Simulation summary

La2AgBiS5 in Pnma; r2SCAN; average on-site harmonic force constant for silver: 48 N/m; average on-site harmonic force constant for lanthanum: 101 N/m; average on-site harmonic force constant for bismuth: 108 N/m; average on-site harmonic force constant for sulfur: 89 N/m
FeTi4(PO4)6 in P-1; r2SCAN+U; average on-site harmonic force constant for iron: 115 N/m; average on-site harmonic force constant for titanium: 403 N/m; average on-site harmonic force constant for phosphorus: 984 N/m; average on-site harmonic force constant for oxygen: 354 N/m
YSiTe3 in P-31m; r2SCAN+rVV10; average on-site harmonic force constant for yttrium: 105 N/m; average on-site harmonic force constant for silicon: 206 N/m; average on-site harmonic force constant for tellurium: 97 N/m
Fe7Ir in Im-3m; r2SCAN; average on-site harmonic force constant for iron: 169 N/m; average on-site harmonic force constant for iridium: 280 N/m
Rb2Hf3OF12 in R-3m; r2SCAN; average on-site harmonic force constant for rubidium: 44 N/m; average on-site harmonic force constant for hafnium: 444 N/m; average on-site harmonic force constant for oxygen: 292 N/m; average on-site harmonic force constant for fluorine: 131 N/m
C8H18ClLiN2O4 in Fdd2; r2SCAN+rVV10; average on-site harmonic force constant for lithium: 87 N/m; average on-site harmonic force constant for carbon: 858 N/m; average on-site harmonic force constant for oxygen: 428 N/m; average on-site harmonic force constant for nitrogen: 854 N/m; average on-site harmonic force constant for hydrogen: 230 N/m; average on-site harmonic force constant for chlorine: 23 N/m
Ti4O5 in I4/m; r2SCAN+U; average on-site harmonic force constant for titanium: 238 N/m; average on-site harmonic force constant for oxygen: 187 N/m
HgInAsSe in R3m; r2SCAN+rVV10; average on-site harmonic force constant for mercury: 67 N/m; average on-site harmonic force constant for indium: 132 N/m; average on-site harmonic force constant for arsenic: 156 N/m; average on-site harmonic force constant for selenium: 105 N/m
SnIrS in P21/c; r2SCAN; average on-site harmonic force constant for tin: 205 N/m; average on-site harmonic force constant for iridium: 241 N/m; average on-site harmonic force constant for sulfur: 153 N/m
Fe3AlSi2 in P4/mmm; r2SCAN; average on-site harmonic force constant for iron: 251 N/m; average on-site harmonic force constant for aluminum: 200 N/m; average on-site harmonic force constant for silicon: 195 N/m
MgZnSeS in P3m1; r2SCAN; average on-site harmonic force constant for magnesium: 120 N/m; average on-site harmonic force constant for zinc: 84 N/m; average on-site harmonic force constant for selenium: 138 N/m; average on-site harmonic force constant for sulfur: 119 N/m
La3SbO7 in Cmcm; r2SCAN; average on-site harmonic force constant for lanthanum: 191 N/m; average on-site harmonic force constant for antimony: 548 N/m; average on-site harmonic force constant for oxygen: 162 N/m
Sc3MgO in Pm-3m; r2SCAN; average on-site harmonic force constant for scandium: 116 N/m; average on-site harmonic force constant for magnesium: 91 N/m; average on-site harmonic force constant for oxygen: 123 N/m
PtP2O6 in Pmna; r2SCAN; average on-site harmonic force constant for platinum: 411 N/m; average on-site harmonic force constant for phosphorus: 993 N/m; average on-site harmonic force constant for oxygen: 409 N/m
NiAs-type chromium(II) telluride; r2SCAN; average on-site harmonic force constant for chromium: 65 N/m; average on-site harmonic force constant for tellurium: 80 N/m
LaHICl in P63mc; r2SCAN+rVV10; average on-site harmonic force constant for lanthanum: 155 N/m; average on-site harmonic force constant for hydrogen: 51 N/m; average on-site harmonic force constant for iodine: 64 N/m; average on-site harmonic force constant for chlorine: 61 N/m
Cu3TaTeS3 in R3m; r2SCAN; average on-site harmonic force constant for copper: 72 N/m; average on-site harmonic force constant for tantalum: 407 N/m; average on-site harmonic force constant for tellurium: 139 N/m; average on-site harmonic force constant for sulfur: 162 N/m
MgV2O5 in Cmcm; r2SCAN+U; average on-site harmonic force constant for magnesium: 155 N/m; average on-site harmonic force constant for vanadium: 578 N/m; average on-site harmonic force constant for oxygen: 252 N/m
Ca2Ge3O8 in C2/m; r2SCAN; average on-site harmonic force constant for calcium: 155 N/m; average on-site harmonic force constant for germanium: 436 N/m; average on-site harmonic force constant for oxygen: 245 N/m
K5NaCe2(SO4)6 in C2/m; r2SCAN+U; average on-site harmonic force constant for potassium: 43 N/m; average on-site harmonic force constant for sodium: 57 N/m; average on-site harmonic force constant for cerium: 180 N/m; average on-site harmonic force constant for sulfur: 1237 N/m; average on-site harmonic force constant for oxygen: 355 N/m
K2LiBO3 in C2; r2SCAN; average on-site harmonic force constant for potassium: 50 N/m; average on-site harmonic force constant for lithium: 93 N/m; average on-site harmonic force constant for boron: 594 N/m; average on-site harmonic force constant for oxygen: 273 N/m
Ba2Sr2BiSbO in I4mm; r2SCAN+rVV10; average on-site harmonic force constant for barium: 53 N/m; average on-site harmonic force constant for strontium: 82 N/m; average on-site harmonic force constant for bismuth: 63 N/m; average on-site harmonic force constant for antimony: 66 N/m; average on-site harmonic force constant for oxygen: 69 N/m
W3MoTe2Se6 in P-6m2; r2SCAN+rVV10; average on-site harmonic force constant for tungsten: 336 N/m; average on-site harmonic force constant for molybdenum: 332 N/m; average on-site harmonic force constant for tellurium: 197 N/m; average on-site harmonic force constant for selenium: 191 N/m
Bi2OS2 in Cmc21; r2SCAN; average on-site harmonic force constant for bismuth: 117 N/m; average on-site harmonic force constant for oxygen: 115 N/m; average on-site harmonic force constant for sulfur: 79 N/m